Calculated properties

At the r²SCAN+rVV10 level, the etch step (*O)3Si(CH3) + H2O(g) → (*O)2Si(CH3)(OH) + *OH (H2O breaking the Si-O back bond) on non-crystalline SiO2 carrying 4.1 Si-CH3 moieties per nm² (at the Si that starts bonded to O at 1.62, O at 1.64, O at 1.67 and C at 1.85 Å, whose 1.62 Å bond breaks, 1.45 nm² cell) (remark: one patch of a glass that a learned potential made; one site of one small amorphous model) shows a Si-O distance at the transition state (a bond that the reaction forms) of 1.86 Å, a O-H distance at the transition state (a bond that the reaction forms) of 1.08 Å, a scissile O–H bond length in the transition structure of 1.41 angstrom, a scissile Si–O bond length in the transition structure of 1.83 angstrom and a lower bound on the imaginary frequency of the transition state of 474 cm-1.